Simulation summary

monoclinic arsenic triselenide (As<sub>2</sub>Se<sub>3</sub>) (#12), W substituting for As (W<sub>As</sub>), at the 4i position with 6 Se nearest neighbours at 2.68 Å on average
functional: r²SCAN+rVV10
closest tungsten–selenium distance, charge state +3: 2.35 angstrom
W displacement from the ideal lattice site, charge state +3: 0.02 angstrom
closest tungsten–selenium distance, charge state +1: 2.53 angstrom
W displacement from the ideal lattice site, charge state +1: 0.16 angstrom
closest tungsten–selenium distance, charge state 0: 2.37 angstrom
W displacement from the ideal lattice site, charge state 0: 0.23 angstrom

cristobalite-like GeSe2 (I-42d), W on Ge's site
functional: HSE
closest tungsten–selenium distance, charge state -2: 2.39 angstrom
W displacement from the ideal lattice site, charge state -2: 0.45 angstrom